formula, space group, case, functional, remark, result
Mg3WN4, Pmn21, -, HSE06 hybrid DFT, -, calculated widest DOS gap near the Fermi level EF 4.839 eV; calculated energy separation between the highest filled and lowest empty states 4.839 eV
IrInO4, P21/c, -, r2SCAN meta-GGA, -, average distance from In to its 6 nearest neighbors 2.159 Å
ZrRuAu2, P4/mmm, "neutral zirconium vacancy, periodic cell with 32 atoms", r2SCAN meta-GGA, doubtful, average DOS within approximately ±0.4 eV of the Fermi level 0.565 states/eV per atom
WPt3, Pmmn, "neutral platinum vacancy (site 2 of 2), in the tungsten-rich limit, using a cell of 32 atoms", GGA-PBEsol, -, E_form 1.64 eV
Ir2Co, I4/mmm, "(110) facet, film thickness 9.4 Å", HSE06 hybrid DFT, -, average DOS within approximately ±0.2 eV of the Fermi level 0.530 states/eV per atom; electron spin polarization in an energy window around EF -3.33 %; largest atomic spin magnetic moment 2.305 Bohr magnetons
WPd4, I4/m, "(001) facet, film thickness 5.7 Å", HISS+SOC, doubtful: it includes the strain energy of another functional's geometry, surface energy σ 2.05 J/m^2
YMnC2, P63/mmc, "(11-20) facet, film thickness 8.4 Å", HISS, -, calculated energy gap 0.00 eV
Ga3Al2P5, Imm2, "(100) facet, film thickness 7.7 Å", HISS, doubtful: it includes the strain energy of another functional's geometry, surface energy σ 1.00 J/m^2